Simulation summary

| Compound | Space group | Case | Theory | Electron mobility μe at room temperature along the second-highest-mobility axis (AMSET) [cm2/V·s] | Relative contribution of polar optical phonons to electron scattering in the pure crystal at room temperature [%] | 1/τ_POP (electrons, pure crystal, 300 K) [per ps] | μn from AMSET at room temperature and 10¹⁹ electrons/cm³ [cm2/V·s] | AMSET n-type conductivity at room temperature for n = 10¹⁹ cm⁻³ [S/cm] | Peak n-type ZT at room temperature with an assumed lattice thermal conductivity |
|---|---|---|---|---|---|---|---|---|---|
| CaSnN₂ | R3̄m | temperature: 300, carriers: electrons, doping: 19 | r2SCAN | 744 | 95 | 10.9 | 366 | 586 | 0.16 |